Formula & Symmetry & Theory & Number of 2p electrons per fluorine atom in filled states & VBM-referenced center of mass of the occupied F 2p partial DOS [eV] \\
\hline
triclinic C$_{13}$H$_{10}$AgF$_{3}$N$_{4}$O$_{3}$S & P$\bar{1}$, No. 2 & r2SCAN+rVV10 & 5.1 & -6.81 \\